Task: estimate the GGA-PBEsol result for monoclinic yttria(100) surface (4.5 Å thick).
Answer: mean distance to the nearest neighbour 2.178 Å, distance between the film's outermost nuclei 3.618 Å and shortest distance between two atoms 2.144 Å